InGaZnO4 in P2/m, Tc on Ga's site, Ga and Zn ordered in rows, charge +1, spin 3/2, about Cs symmetry, nucleus: O with 1 Tc at 1.89 Å and 2 Zn at 2.02 Å, 1.89 Å from the atom with the most spin / PBEsol on HSE06 geometries / isotropic hyperfine interaction with the oxygen-17 nucleus: -1.39 MHz / ¹⁷O dipolar hyperfine coupling T (A∥ = a_iso + 2T): 5.13 MHz / oxygen-17 quadrupole coupling constant (QCC): -4.66 MHz / spin density integrated over the atom's Voronoi cell: 0.156 electrons
monoclinic hafnium(IV) oxide, magnesium-for-hafnium substitution complexed with a carbon-for-oxygen substitution, charge +1, spin 1/2, on the O site with 3 Hf at a mean 2.08 Å, about C1 symmetry, nucleus: O with 1 C at 1.41 Å, 2 Hf at 2.22 to 2.42 Å and 1 Mg at 2.34 Å, 1.41 Å from the atom with the most spin / r2SCAN on HSE06 geometries (remark: in a test radical the isotropic part was over 25% off the all-electron value) / isotropic hyperfine interaction with the oxygen-17 nucleus: -30.9 MHz / ¹⁷O dipolar hyperfine coupling T (A∥ = a_iso + 2T): -19.9 MHz
MgO in Fm-3m, Pd on Mg's site, charge -1, spin 1/2, about D4h symmetry, nucleus: O with 5 Mg at 1.92 to 2.08 Å and 1 Pd at 2.38 Å, 2.38 Å from the atom with the most spin, mean of 2 alike / DD-PBE0 on HSE06 geometries / isotropic hyperfine interaction with the oxygen-17 nucleus: 7.93 MHz / ¹⁷O dipolar hyperfine coupling T (A∥ = a_iso + 2T): 0.06 MHz / oxygen-17 quadrupole coupling constant (QCC): 0.76 MHz / spin density integrated over the atom's Voronoi cell: -0.008 electrons
α-quartz SiO2 in P3221, C on O's site next to interstitial Cu, charge +2, spin 1/2, about C1 symmetry, nucleus: O with 2 Si at 1.58 to 1.64 Å, 2.81 Å from the atom with the most spin / r2SCAN on HSE06 geometries (remark: may be spin-contaminated; in a test radical the isotropic part was over 25% off the all-electron value) / isotropic hyperfine interaction with the oxygen-17 nucleus: -9.99 MHz / ¹⁷O dipolar hyperfine coupling T (A∥ = a_iso + 2T): -7.27 MHz
HfZrO4 in Pc, Ta on Hf's site next to interstitial H, polar orthorhombic phase, Hf and Zr in alternate (001) planes, charge -1, spin 1/2, about C1 symmetry, nucleus: O with 1 Ta at 2.05 Å, 2 Zr at 2.05 to 2.13 Å and 1 H at 2.28 Å, 2.05 Å from the atom with the most spin / r2SCAN on HSE06 geometries (remark: in a test radical the isotropic part was over 25% off the all-electron value) / isotropic hyperfine interaction with the oxygen-17 nucleus: -6.68 MHz / ¹⁷O dipolar hyperfine coupling T (A∥ = a_iso + 2T): -5.37 MHz
bixbyite yttrium sesquioxide, calcium-for-yttrium substitution complexed with an aluminum-for-yttrium substitution, charge 0, spin 1/2, on the Y site with 6 O at a mean 2.28 Å and the Y site with 6 O at a mean 2.28 Å, about C1 symmetry, nucleus: O with 2 Y at 2.22 to 2.28 Å and 1 Ca at 2.37 Å, with the most spin / DD-PBE0 on HSE06 geometries (remark: a lower, rearranged state exists) / isotropic hyperfine interaction with the oxygen-17 nucleus: -42.5 MHz / ¹⁷O dipolar hyperfine coupling T (A∥ = a_iso + 2T): -124 MHz / oxygen-17 quadrupole coupling constant (QCC): -15.2 MHz / spin density integrated over the atom's Voronoi cell: 0.842 electrons
corundum (aluminum(III) oxide), hafnium-for-aluminum substitution complexed with a chlorine-for-oxygen substitution, charge +1, spin 1/2, about C1 symmetry, nucleus: O with 3 Al at 1.85 to 2.05 Å and 1 Hf at 2.18 Å, 2.18 Å from the atom with the most spin / r2SCAN on HSE06 geometries (remark: in a test radical the isotropic part was over 25% off the all-electron value) / isotropic hyperfine interaction with the oxygen-17 nucleus: -8.91 MHz / ¹⁷O dipolar hyperfine coupling T (A∥ = a_iso + 2T): -3.97 MHz
zircon-type hafnium(IV) silicate, oxygen vacancy complexed with a phosphorus-for-silicon substitution, charge 0, spin 1/2, about Cs symmetry, nucleus: O with 1 P at 1.61 Å and 2 Hf at 2.25 to 2.31 Å, 2.25 Å from the atom with the most spin / r2SCAN on HSE06 geometries (remark: this charge is never the stable one; in a test radical the isotropic part was over 25% off the all-electron value) / isotropic hyperfine interaction with the oxygen-17 nucleus: 8.09 MHz / ¹⁷O dipolar hyperfine coupling T (A∥ = a_iso + 2T): 0.74 MHz
hexagonal lanthanum sesquioxide, germanium-for-lanthanum substitution complexed with a fluorine-for-oxygen substitution, charge -1, spin 1/2, on the O site with 4 La at a mean 2.39 Å, about C1 symmetry, nucleus: O with 1 Ge at 1.93 Å and 3 La at 2.37 to 2.56 Å, 1.93 Å from the atom with the most spin / r2SCAN on HSE06 geometries (remark: this charge is never the stable one; in a test radical the isotropic part was over 25% off the all-electron value) / isotropic hyperfine interaction with the oxygen-17 nucleus: -14.2 MHz / ¹⁷O dipolar hyperfine coupling T (A∥ = a_iso + 2T): -10.5 MHz
bixbyite diindium trioxide in Ia-3, molybdenum-for-indium substitution complexed with a gallium-for-indium substitution, charge +1, spin 1, on the In site with 6 O at a mean 2.18 Å and the In site with 6 O at a mean 2.19 Å, about C1 symmetry, nucleus: O with 1 Mo at 2.00 Å, 1 Ga at 2.24 Å and 2 In at 2.24 to 2.27 Å, 2.0 Å from the atom with the most spin / DFT-HSE06 / isotropic hyperfine interaction with the oxygen-17 nucleus: 1.29 MHz / ¹⁷O dipolar hyperfine coupling T (A∥ = a_iso + 2T): -3.14 MHz / spin density integrated over the atom's Voronoi cell: 0.040 electrons / l = 1 component of the spin population in the atom's PAW sphere: 0.002 electrons
alpha-quartz germanium(IV) oxide, nitrogen-for-oxygen substitution complexed with an aluminum-for-germanium substitution, charge +1, spin 1/2, about C1 symmetry, nucleus: O with 1 N at 1.33 Å and 1 Ge at 1.88 Å, part of the defect, 1.33 Å from the atom with the most spin / PBEsol on HSE06 geometries / isotropic hyperfine interaction with the oxygen-17 nucleus: -15.5 MHz / ¹⁷O dipolar hyperfine coupling T (A∥ = a_iso + 2T): -51.9 MHz / oxygen-17 quadrupole coupling constant (QCC): -11.7 MHz / spin density integrated over the atom's Voronoi cell: 0.305 electrons
rutile tin(IV) oxide, zinc-for-tin substitution complexed with a nitrogen-for-oxygen substitution, charge +2, spin 1/2, about C1 symmetry, nucleus: O with 1 N at 1.36 Å and 2 Sn at 2.21 to 2.26 Å, 1.36 Å from the atom with the most spin / DD-PBE0 on HSE06 geometries / isotropic hyperfine interaction with the oxygen-17 nucleus: -7.40 MHz / ¹⁷O dipolar hyperfine coupling T (A∥ = a_iso + 2T): -15.4 MHz / oxygen-17 quadrupole coupling constant (QCC): -12.3 MHz / spin density integrated over the atom's Voronoi cell: 0.083 electrons
baddeleyite (zirconium(IV) oxide), silver-for-zirconium substitution, charge +2, spin 1/2, about C1 symmetry, nucleus: O with 3 Zr at 2.07 to 2.13 Å, 2.67 Å from the atom with the most spin / PBEsol on HSE06 geometries (remark: a lower, rearranged state exists) / isotropic hyperfine interaction with the oxygen-17 nucleus: -6.01 MHz / ¹⁷O dipolar hyperfine coupling T (A∥ = a_iso + 2T): -15.8 MHz / spin density integrated over the atom's Voronoi cell: 0.102 electrons
tetragonal SrTiO3 in I4/mcm, Re on Ti's site, charge +2, spin 1/2, about C1 symmetry, nucleus: O with 1 Re at 1.96 Å, 1 Ti at 1.99 Å and 2 Sr at 2.73 to 2.80 Å, 1.96 Å from the atom with the most spin / DD-PBE0 on HSE06 geometries (remark: some of the distortion may be the host's own) / isotropic hyperfine interaction with the oxygen-17 nucleus: -0.96 MHz / ¹⁷O dipolar hyperfine coupling T (A∥ = a_iso + 2T): -8.84 MHz / oxygen-17 quadrupole coupling constant (QCC): -2.90 MHz / spin density integrated over the atom's Voronoi cell: 0.061 electrons
B4 zinc monoxide, manganese-for-zinc substitution, charge 0, spin 5/2, about C3v symmetry, nucleus: O with 4 Zn at 1.97 to 1.98 Å, 4.97 Å from the atom with the most spin, mean of 9 alike / PBEsol on HSE06 geometries / isotropic hyperfine interaction with the oxygen-17 nucleus: -1.09 MHz / ¹⁷O dipolar hyperfine coupling T (A∥ = a_iso + 2T): -0.11 MHz / oxygen-17 quadrupole coupling constant (QCC): -0.10 MHz / spin density integrated over the atom's Voronoi cell: 0.003 electrons
β-gallium sesquioxide in C2/m, magnesium-for-gallium substitution complexed with an iron-for-gallium substitution, charge 0, spin 2, on the Ga site with 6 O at a mean 2.00 Å and the Ga site with 6 O at a mean 2.00 Å, about C1 symmetry, nucleus: O with 1 Fe at 1.79 Å, 1 Ga at 1.88 Å and 1 Mg at 2.13 Å, 1.79 Å from the atom with the most spin / r2SCAN on HSE06 geometries (remark: in a test radical the isotropic part was over 25% off the all-electron value) / isotropic hyperfine interaction with the oxygen-17 nucleus: -9.59 MHz / ¹⁷O dipolar hyperfine coupling T (A∥ = a_iso + 2T): 5.15 MHz
rutile titanium(IV) oxide in P4_2/mnm, cobalt-for-titanium substitution, charge +2, spin 3/2, about Cs symmetry, nucleus: O with 3 Ti at 1.94 to 1.97 Å, 3.31 Å from the atom with the most spin, mean of 2 alike / DFT-HSE06 (remark: a lower, rearranged state exists) / isotropic hyperfine interaction with the oxygen-17 nucleus: -1.12 MHz / ¹⁷O dipolar hyperfine coupling T (A∥ = a_iso + 2T): -1.19 MHz / oxygen-17 quadrupole coupling constant (QCC): 1.72 MHz / electric field gradient asymmetry parameter: 0.89 / spin density integrated over the atom's Voronoi cell: 0.018 electrons / atomic s spin population ρs (PAW sphere): 0.001 electrons